First-principles data

At the r2SCAN+D3(BJ) level, Ba2CaTa2O8 (R-3m) (remark: doubtful: it includes the strain energy of another functional's geometry) shows a ΔH_mix relative to Ba3Ta2O8 (R-3m) and Ca3Ta2O8 (R-3m) of 53.45 meV/atom.